At the rigid-ion Morse (force field) level, Ca2TiSnO6 in P4/mmm shows a bulk modulus K of 168 GPa.
At the PET-OMAD-S (machine-learned potential) level, ordered GeS0.5Se0.5 in R-3m shows a bulk modulus K of 66 GPa.
At the DFT (LDA) level, AgCuBr2 in P3m1 shows a bulk modulus K of 51 GPa.
According to SevenNet-0 (machine-learned potential), HfBaO2S in P4/mmm has a bulk modulus K of 139 GPa.
According to DFT-PBE, AuIn2 in Fm-3m has a bulk modulus K of 54 GPa.
At the PET-OMat-S (machine-learned potential) level, Co7Ge2Si2 in P3m1 shows a bulk modulus K of 172 GPa.
According to PET-OMat-S (machine-learned potential), WSO6 in P4/mmm has a bulk modulus K of 154 GPa.
At the PET-OMat-S (machine-learned potential) level, ordered HgS0.5Se0.5 in Cm shows a bulk modulus K of 45 GPa.
According to PET-MAD-S 1.6 (machine-learned potential), PbWO4 (PWO) in I41/amd has a bulk modulus K of 69 GPa. Measurements on PbWO4 (I41/a) find a bulk modulus of 67 GPa.
According to MACE-MPA-0+D3(BJ) (machine-learned potential), In4NPAs2 in I-4 has a bulk modulus K of 74 GPa.
At the PET-MAD-S 1.6 (machine-learned potential) level, Zn3Mg5S4Se4 in Cm shows a bulk modulus K of 56 GPa.
At the SevenNet-l3i5 (machine-learned potential) level, the Ba-Hf-Zn compound BaHfZn2 in P4/mmm (remark: doubtful: it relaxed to a cell whose proportions differ from the given one's by over 8%) shows a bulk modulus K of 44 GPa.
At the Stillinger-Weber (force field) level, Zn3SeTe2 in Imm2 shows a bulk modulus K of 69 GPa.
At the PET-MAD-S 1.6 (machine-learned potential) level, AlIn4N2As3 in C2 shows a bulk modulus K of 84 GPa.
According to SevenNet-l3i5 (machine-learned potential), calcium cadmium fluoride (CaCdF4) in Cmmm has a bulk modulus K of 70 GPa.
At the PET-OMat-S (machine-learned potential) level, AlScPAs in Cc shows a bulk modulus K of 64 GPa.